Computed values

[r2SCAN+rVV10] As3Ga3Ru4 (space group C222, #21): E_form = -0.34 eV per atom
[r²SCAN] B3BaO6Rb (space group P6_322, #182): E_form = -2.70 eV per atom
[r2SCAN+rVV10] Co3In6Ni6Rb2Sn5 (space group R-3m, #166): E_form = -0.16 eV per atom
[r²SCAN] Ga2PSb (space group I-42d, #122): E_form = -0.34 eV per atom